- cubic Cr6RuPd (space group Pm-3, #200): MACE-MPA-0 (machine-learned potential) compression modulus 163 GPa
- tetragonal ordered Cd0.5Zn0.5O (space group I4_1/amd, #141): DFT-PBEsol density of electronic states g(E) within roughly 0.2 eV on either side of the Fermi level 0.129 states/eV per atom
- CoGe2 (space group C2/m): DFT-PBEsol density of electronic states g(E) within roughly 0.2 eV on either side of the Fermi level 0.471 states/eV per atom, Hill-averaged shear modulus GH 64.87 GPa, Young's modulus (Voigt–Reuss–Hill average) 168.7 GPa, VRH Poisson's ratio 0.300, polycrystalline longitudinal sound velocity 5.322 km/s, aggregate shear-wave velocity VS 2.842 km/s
- CoNi2Ga (space group P4/mmm), -3% biaxial strain in the (001) plane: LDA (VWN) density of electronic states g(E) within roughly 0.2 eV on either side of the Fermi level 1.171 states/eV per atom, mean carrier speed at the Fermi energy 2.057 10⁵ m/s, spin polarisation in the vicinity of the Fermi level -54.16 %, maximum local spin moment 1.090 μB
- Zr2Ti2Si3GeTe4 (space group Fmm2): DFT-r2SCAN (remark: doubtful) density of electronic states g(E) within roughly 0.4 eV on either side of the Fermi level 0.214 states/eV per atom
- cubic CaLaGa4 (space group F-43m, #216): DFT-PBEsol compression modulus 65 GPa
- trigonal In3As2Sb (space group P-3m1, #164), under uniaxial strain of -1.2% in the [0001] direction: DFT-r2SCAN length of lattice vector a 4.080 Å, lattice parameter c 10.26 Å, calculated density 6.917 g/cm³, mean nearest-neighbor separation 2.859 Å, shortest Sb–X distance (X in the first shell) 3.067 Å, maximum first-shell bond length around antimony 3.067 Å
- monoclinic ordered Hf0.5Zr0.5S0.5Te0.5Se (space group Pm, #6), ε_biax = -1.5% in the (100) plane: r²SCAN+D3(BJ) volume per atom 25.7 Å3/atom